Calculated properties

| formula | space group | method | remark | excess of the least direct gap over the band gap by DD-r2SCANH [eV] |
|---|---|---|---|---|
| orthorhombic BiLiSiO4 | Pnma, No. 62 | DD-r2SCANH with spin-orbit coupling | - | 0.21 |
| zircon-type ErPO4 | - | DD-r2SCANH | 4f levels left out | 0.00 |
| hexagonal Al2AuAgO4 | P-6m2, No. 187 | DD-r2SCANH with spin-orbit coupling | - | 1.23 |
| Bi(N3)3 | P-1 | DD-r2SCANH with spin-orbit coupling | - | 0.05 |
| hexagonal perovskite Ta4Ba5O15 | - | DD-r2SCANH with spin-orbit coupling | - | 0.01 |
| Sc2W3O12 | Pbcn | DD-r2SCANH with spin-orbit coupling | - | 0.10 |
| BaSe2S | P21 | DD-r2SCANH with spin-orbit coupling | - | 0.04 |
| Cu2MgSiSe4 | Pmn21 | DD-r2SCANH with spin-orbit coupling | - | 0.00 |
| monoclinic RhAgS2 | P21/m, No. 11 | DD-r2SCANH with spin-orbit coupling | - | 0.32 |
| monoclinic LaKGeSe4 | P21, No. 4 | DD-r2SCANH with spin-orbit coupling | - | 0.07 |
| triclinic ordered CaZr0.5Ti0.5GeO5 | P-1, No. 2 | DD-r2SCANH with spin-orbit coupling | - | 0.12 |
| cubic SnZr3O8 | P-43m, No. 215 | DD-r2SCANH with spin-orbit coupling | - | 0.05 |